crystal; symmetry; functional; remark; result
Ti₅Ni₃; P4/mmm, tetragonal; MEAM (force field); -; frequency of the lowest Γ-point optical mode (negative values denote imaginary frequencies) 86.31 cm⁻¹
Co₂CuIn; P4/mmm, tetragonal; MGGAC; doubtful; average Fermi velocity 4.872 10⁵ m/s